r2SCAN meta-GGA run on CrSi4W(100) slab [C2/m], 7.7 Å thick (remark: doubtful) finished: vacuum work function = 4.44 eV
DFT (PBEsol) run on Ta [Im-3m], (110) surface, 7.0 Å film finished: vacuum work function = 4.88 eV [lab value: work function 4.8 eV (bcc, single crystal, (110) face, thermionic emission)]